A calcium substitutional on barium in BaGa<sub>4</sub> [I4/mmm, no. 139] (substituted fraction x = 1/5) was studied in r2SCAN, where its energy of substitution equals 0.56 eV.

Within r2SCAN+rVV10, N substituting for S (site 2 of 3) in Pb6S5Se [P-3m1] (1 in 15) is found to have an energy of substitution of 3.87 eV.